Simulation summary

At the r2SCAN+rVV10 level, zinc- and tantalum-codoped wurtzite GaN, with 4.17% and 2.08% of cation sites occupied, respectively (stress-free, one quasi-random Ga45Zn2TaN48 cell) shows a mean atomic charge of Ga from Bader analysis of 1.67 e, a mean atomic charge of Zn from Bader analysis of 1.12 e, a mean atomic charge of Ta from Bader analysis of 2.52 e and a mean atomic charge of N from Bader analysis of -1.66 e.
At the transition-state theory on r2SCAN+rVV10 level, one H2O molecule in borophosphosilicate glass with a 3:2:14 molar ratio of boron to phosphorus to silicon (model composition Si28B6P4O75) (at one cell's bottleneck, in a ring of 8 Si, 2 B, 1 P and 11 O atoms, centred 2.04 Å from the nearest atom of the undisturbed glass, closest contact H to O 1.58 Å) (remark: not checked against measurements; the glass is a bond-switching model; may hold only below about 10^2 Pa; a lower path may be missing; uncertain by an order of magnitude or more; a real film may be far more permeable) shows a log₁₀[P/(mol m⁻¹ s⁻¹ Pa⁻¹)] (that cell, dilute gas, 25 °C) of -20.0.
According to ωB97M-V//ωB97X-D3(BJ), the gas-phase reaction e + CrBr4 → CrBr3 + Br⁺ + 2e (remark: not checked against measurements; unsure, as CCSD(T) disagrees) has a thermodynamic threshold (T = 0 K) of 13.31 eV.
According to HSE06, the interstitial N2 molecule in InGaZnO4 (amorphous, low density, 5.53 g/cm³) (at a site beside a void where it rests at charge 0 as an N2 molecule, with N bonded to no metal, and N bonded to no metal, Fermi level at the conduction band minimum, against N2 gas) (remark: a learned potential made the glass; not checked against measurements; without dispersion; one site in one model; includes a lasting rearrangement of the glass) has an E^f (q = 0) of 0.67 eV.